First-principles data

intermetallic IrPtCuGa (F-43m) was studied in r2SCAN+rVV10+SOC, where its computed band gap equals 0.00 eV.
intermetallic TaNb3Au2 (Amm2) was studied in vdW-DF-cx, where its formation energy equals -0.13 eV/atom.
Within PET-MAD-S 1.6 (machine-learned potential), BaMgPd2Zn (I-4m2) is found to have a lowest optical phonon at the zone centre (negative if imaginary) of 85.55 cm⁻¹.
Within rSCAN, BaCO3 (Imm2) (remark: doubtful: it includes the strain energy of another functional's geometry) is found to have a formation energy of -2.42 eV/atom. In experiments on BaCO3 (witherite, Pnma), the formation enthalpy is -1219 kJ/mol, or -2.527 eV/atom (298 K).
PbBrI (P2_1/m) (biaxial ε∥ = +2%, (100) plane) was studied in TASK, where its computed band gap equals 3.86 eV.
Within DFT-PBEsol, intermetallic CrRh2 (Immm) (remark: not the ground state; doubtful) is found to have a lowest optical phonon at the zone centre (negative if imaginary) of 151.0 cm⁻¹.
Within WC, CaB2C2 (Pnnm) is found to have a density of states within about 0.2 eV of the Fermi level of 0.064 states/eV per atom.
Within DFT-r2SCAN, CdZn3Se3Te (Cm) (-1.5% uniaxial strain along [001]) is found to have a lowest optical phonon at the zone centre (negative if imaginary) of 32.24 cm⁻¹.
Within DFT-PBEsol, orthorhombic LaScO3 (Pnma) (-0.8% biaxial strain in the (001) plane) is found to have a static dielectric constant of 30.6. In the lab, unstrained LaScO3 (Pnma) shows a static permittivity of 30 (298 K).
Within DFT-r2SCAN, ZrTi3Si4 (zirconium titanium silicide) (Cm) (uniaxial strain ε = +1% along [100]) is found to have a volume of 15.6 Å³/atom.
Within EAM (force field), Ta3Ni (Pm-3n) (remark: without LO-TO splitting) is found to have a highest zone-center phonon frequency of 242 cm-1.
Within DFT-PBEsol, IrSb (iridium antimonide) (P6_3/mmc) (uniaxial strain ε = +2.4% along [1-100]) is found to have a volume of 19.4 Å³/atom.
Within DFT-HSE06, Zr2MoWGe4Si4 (C222) is found to have a volume of 15.7 Å³/atom.
Within DFT-r2SCAN, La2Zn2PSbO2 (P4mm) (uniaxial ε_[100] = +3%, ε⊥ = 0) (remark: doubtful) is found to have a lowest optical phonon at the zone centre (negative if imaginary) of 34.72 cm⁻¹.
Within BEEF-vdW, Te2O2I7Br (P1) is found to have a formation energy of -0.45 eV/atom.
intermetallic TaZnAg (P4/nmm) was studied in DFT-PBEsol, where its volume equals 16.0 Å³/atom.
Within evGW@r2SCAN, PbZn4Te2Se3 (Cm) is found to have a computed smallest direct gap of 2.328 eV.
intermetallic Hf3TiRh4Bi4 (P-43m) was studied in DFT-HSE06, where its computed smallest direct gap equals 1.143 eV.
GeMoCSn (P-4m2) was studied in r2SCAN+rVV10, where its formation energy equals 0.68 eV/atom.
Sn3SiO8 (Immm) was studied in DFT-PBEsol, where its hole mass (harmonic mean over directions) equals 1.380 m_e, its shear modulus (Hill average) equals 90.86 GPa, its Young's modulus (Hill average) equals 237.4 GPa, its Poisson's ratio (Hill average) equals 0.307 and its longitudinal speed of sound in a polycrystal equals 7.128 km/s.
Within DD-r2SCANH, GeSe2 (I-42d) is found to have a computed smallest direct gap of 3.093 eV. Experimentally, GeSe2 (P21/c) has a band gap of 2.5 eV (crystalline).
intermetallic ZrRuPtZn (Pmmm) was studied in DFT-PBEsol, where its formation energy equals -0.66 eV/atom.
Within TASK, cubic ZnS (biaxial ε∥ = -1%, (111) plane) is found to have a computed smallest direct gap of 3.886 eV. As measured, unstrained ZnS (sphalerite, F-43m) has a band gap of 3.7 eV (0 K).
Within DFT-PBEsol, intermetallic ScZn2 (Fd-3m) is found to have a Poisson's ratio (Hill average) of 0.265, a longitudinal speed of sound in a polycrystal of 5.194 km/s, a transverse speed of sound in a polycrystal of 2.937 km/s and an elastic Debye temperature of 384.2 K.